At the rVV10 level, Br replacing O (3-fold site) in orthorhombic copper metagermanate (1 in 18) (remark: not the ground state) shows a calculated E_LUMO − E_HOMO of 0.000 eV.
At the DFT-r2SCAN level, a (101̄0)-oriented surface of SnZnCa (P6₃mc) (12.0 Å film) shows a mean NN distance of 2.839 angstrom, a slab thickness between the outermost nuclei of 10.97 angstrom and a minimum nearest-neighbour distance of 2.664 angstrom.